Calculated properties

Crystal	Symmetry	Case	Theory	Theoretical Eg [eV]	observed
Ti4Si3Pt	Cmmm	at the lattice parameters of Ti4Si3Ge	r²SCAN	0.00	-
KAlSe2	C2	-	HSE06	3.67	-
Cs2ScInTe4	C2	-	r²SCAN	2.26	-
Cd2In2O5	R3m	-	HSE06	1.60	-
SnSi3	Pmmn	-4.5% [010] uniaxial strain, lateral dimensions fixed	mBJ	0.77	-
Sc2SnSb	R-3m	-	HISS	0.00	-
RuPdZn2	P4/mmm	-	HSE06	0.00	-
MgCuVO4	Cmcm	-	HSE06	2.64	-
PtClBr3	Cc	-	rVV10	0.80	-
HfSn2S5Se	Cm	-3% uniaxial strain along [001]	evGW0@PBEsol	1.46	-
Ba2Sr2Mg4Si3Ge	I4mm	-	HSE06	0.00	-
ScIrNiIn	F-43m	-	HSE06	0.00	-
BaTiN2	I-42d	-	HSE06	2.73	-
In2Ga2PAs3	R3m	-	r²SCAN	0.21	-
BaZn2Ni	R-3m	-	LDA	0.00	-
ZrTiPd2Si2	P-4m2	-	HSE06	1.05	-
F	C2/m	at 1.5 GPa	r2SCAN+rVV10	2.82	-
K2SBr6	Fm-3m	at the lattice parameters of K2SCl6	HSE06	1.76	-
Sr2IrH5	I4mm	+3.6% uniaxial strain parallel to [001]	DD-RSH-CAM	1.60	-
LuNbSi	P4/nmm	-	PBEsol+SOC	0.00	-
Mg3VO4	P2/c	(100) in-plane biaxial strain of -3.6%	GW (G0W0 from r2SCAN)	3.62	-
YZr2N3	I4/mmm	(001) in-plane biaxial strain of -0.5%	r2SCAN+SOC	0.00	-
GeGaAsTe	P3m1	-	LDA (VWN)	0.00	-
B2 CoAl	-	-	HSE06	0.00	band gap = 0 eV (metallic, no gap)